RPBE on r²SCAN geometries run on GaN(0001) with 75% of a monolayer of Cl, counted per top Ga atom, one impact of a neutral 15 eV Ar atom, incident at 0° to the surface normal, trajectory 1.42 Å from Cl (height 1.8 Å above the top) and 0.16 Å from Ga (depth 0.1 Å below the top), 0 K slab, snapshot at peak projectile force (remark: not checked against measurements; one trajectory, not a mean) finished: potential energy relative to the slab at rest and the projectile at infinity = 5.33 eV